Computed values

Interstitial O in BaGeO3 (space group P212121) (in the growth that favours it most) was studied in r2SCAN with HSE06 band edges, where its defect formation enthalpy with the Fermi energy at midgap equals 2.17 eV.